Computed values

compound; case; functional; remark; added area-specific resistance vs. the undoped boundary [fΩ m²]; RA product [fΩ m²]; average probability of electron reflection [%]; Landauer conductance per unit area [×10¹⁵ S/m²]
W at the Σ17 (410)[001] symmetric tilt CSL boundary in fcc Cu; taking the place of copper atoms, 3.79 solute atoms per square nanometre; PBEsol + Landauer transport; "the same calculation in r2SCAN missed its lab check on pure metals' clean boundaries; may not be converged"; 0.643; 0.771; 46.8; 0.6064
O at the Σ5 (210)[001] symmetric tilt grain boundary in fcc Ir; interstitial, 1.21 solute atoms per nm²; PBEsol + SOC + Landauer transport; "the same calculation in r2SCAN missed its lab check on pure metals' clean boundaries; may not be converged"; 0.066; 0.564; 52.5; 0.9295